{"compound": "amorphous Si₂N₂O surface with 1.7 NH₂/nm², 3.4 OH/nm² and 3.4 NH/nm²", "system": "etch step (*NH)(*O)Si(OH)2 + H2O(g) + H2O(g) → (*NH)Si(OH)3 + *OH + H2O(g) (H2O breaking the Si-O back bond, with a second H2O as the proton's relay; once the site has reacted with 1 H2O), Si site with initial Si-O bond lengths of 1.62, 1.63 and 1.66 Å and Si-N of 1.71 Å, cleavage of the 1.66 Å bond, 1.18 nm² surface cell", "method": "r²SCAN+rVV10", "remark": "its edge-sharing tetrahedra may be unusually reactive; one patch of a glass that a learned potential made; one site of one small amorphous model; the surface is metastable, as it has a lower form", "length of the new Si-O bond in the product [Å]": 1.72, "length of the new O-H bond in the product [Å]": 1.00}
{"compound": "F diffusion along the coincidence interface of Rh(111) with Al-terminated α-Al2O3(0001)", "system": "matched at 3:1 surface cells, rotated by 30°, Al2O3 strained by -2.2% and -2.2%", "method": "DFT-r2SCAN", "remark": "this method missed its lab check; an idealized interface; the cell's two interfaces act on each other across the thin layer", "migration barrier of the pair of substitutional F and a vacancy on Rh sites (along [-101]) [eV]": 2.13, "migration barrier of the pair of substitutional F and a vacancy on Rh sites (along [1-21]) [eV]": 2.13}
{"compound": "H-terminated Si(100)-(2×1) (one H per dimer atom)", "system": "band of the Mo-Cl stretch of Cl bonded to Mo (one mode per cell) at the reacting site after the step Si-H* + MoOCl4 → Si-MoOCl3* + HCl, computational cell 1.2 nm² in area", "method": "r²SCAN+rVV10", "remark": "not checked against measurements; the product may have lower forms", "infrared intensity (per cell, field normal to the surface) [km/mol]": 92}
{"compound": "reaction Ti(CH3)2Cp2* + H* → Ti(CH3)Cp2* + CH4* on Si-terminated C54-TiSi2(111) precovered with 13.2 H per nm²", "system": "slab area 1.82 × 10⁻¹⁴ cm² per cell", "method": "r²SCAN+rVV10//rev-vdW-DF2", "remark": "the same calculation in rev-vdW-DF2 missed its lab check on clean surfaces' barriers; the surface itself rearranges; the layer rearranges into a lower form than its reference; the layer has a lower arrangement that the search missed; the search may have missed a lower arrangement of the layer; may include a further rebuilding of the surface; only an estimate, as no saddle converged", "activation barrier from the separately adsorbed reactants [eV]": 1.08}
{"compound": "alpha-Al2O3", "space_group": "R-3c", "system": "Zr on Al's site next to Zr on Al's site, charge +1, spin 1/2, about D3 symmetry, nucleus: Zr with 6 O at 2.02 to 2.16 Å, part of the defect and with the most spin, mean of 2 alike", "method": "r²SCAN on HSE06 geometries", "remark": "not checked against measurements", "quadrupole coupling eQVzz/h of ⁹¹Zr [MHz]": -20.3}
{"compound": "GaAs (gallium arsenide)", "system": "defect pair of an As monovacancy and substitutional N on the As site, in the q = +3 charge state", "method": "DFT-r2SCAN", "Bader charge of Ga (one atom 4.8 Å from the defect's centre) [e]": 0.62, "Bader charge of As (mean over 4 atoms 5.2 Å from the defect's centre) [e]": -0.67, "Bader charge of As (one atom 5.9 Å from the defect's centre) [e]": -0.65}
{"compound": "gaseous NiH(SiCl3)(CO)3", "method": "ωB97X-D3(BJ)", "dipole moment [D]": 2.72}
{"compound": "wurtzite AlN co-doped with Mg (25% of cation sites) and Sn (25% of cation sites)", "system": "zero pressure, single Al₂₄Mg₁₂Sn₁₂N₄₈ SQS realization, lowest switching path found with all atoms free to move independently, 48 f.u.", "method": "DFT-PBEsol", "remark": "not checked against measurements", "switching barrier [meV per formula unit]": 79.1}